DFT results

Crystal & Symmetry & System & Theory & Result \\
\hline
tetragonal KCaAs(100) & No. 129 & 5.1 Å thick film & r2SCAN+D3(BJ) & electron affinity 1.6 eV \\
rhombohedral Ta₈CoNi₃Al₁₂ & No. 166 & - & MACE-MPA-0 (machine-learned potential) & shear modulus (Hill average) 110.0 GPa; Young's modulus (Hill average) 275.8 GPa; elastic constant C11 333.7 GPa; elastic constant C12 114.5 GPa; elastic constant C13 108.6 GPa; elastic constant C33 347.1 GPa \\
hexagonal CaLaPt₄Sn₂ & No. 187 & In substituting for Sn, sublattice concentration 1/8 & MACE-MPA-0 (machine-learned potential) & substitution energy 0.2 eV \\
tetragonal CdZnSnSe₄ & No. 82 & Nb substituting for Sn, sublattice concentration 1/5 & HISS & calculated gap between filled and empty levels 1.306 eV; net spin moment of the cell 1 μB; largest spin moment on one atom 0.706 μB \\